DFT results

Task: estimate the rev-vdW-DF2 result for an ordered monolayer of the alcohol C10H5F17O (R-OH → RO* + ½ H2, R = 1H,1H,2H,2H-perfluorodecyl) on bare (0001)-oriented ruthenium surface (packing density 2.65 molecules/nm², 1 per supercell) (remark: not checked against measurements).
Answer: reaction energy per molecule relative to the uncoated surface and gas-phase molecules (negative = favorable) -1.49 eV, reaction energy per unit area relative to the uncoated surface and gas-phase molecules (negative = favorable) -3.9 eV/nm² and work function of the bare surface 5.35 eV

Q: What does HSE06 on r²SCAN geometries give for an O atom (bonded to 2 In and 1 Ga at 1.83 to 2.20 Å) in amorphous oxide with a metal composition of In:Ga:Zn = 10:1:1 (sample 5, generated by quenching, no defect introduced) (remark: such values missed their lab check; a learned potential made the glass)?
A: The ¹⁷O quadrupole coupling constant (C_Q) is 4.36 MHz.